Simulation summary

formula, space group, case, functional, remark, result
perovskite SrGeO3, -, vanadium substitutional on Ge, "the study of a defect (r²SCAN, against HSE06's band edges, with one trapped carrier's self-interaction removed)", -, "formation energy of the defect with the Fermi level at mid-gap, under growth conditions that favour it -0.91 eV"
Aurivillius-phase SrBi2Nb2O9, "Cmc21, orthorhombic", -, "HSE06 (on a learned potential's structures, which DFT didn't relax again where its forces were small, with any size correction from that potential's own relaxations, and in HSE06's lattice)", here with no correction for the supercell's size, V_O hopping barrier E_mig for the easiest percolating pathway at the HSE06 level 0.51 eV
orthorhombic CS2, "Cmce, orthorhombic", -, r²SCAN+rVV10, -, cell volume per atom 25.2 Å³ per atom
hexagonal HfNbGaC, "P63mc, hexagonal", -, r²SCAN, -, magnetic moment per atom 0.00 μB per atom